NaLi2B2O4F in Ibam
functional: r²SCAN
mass per unit volume: 2.35 g/cm³
cohesive energy of the solid: 5.47 eV/atom

BeAlReO6 in P-421m, #113
functional: r2SCAN+rVV10
mass per unit volume: 5.19 g/cm³
cohesive energy of the solid: 6.00 eV/atom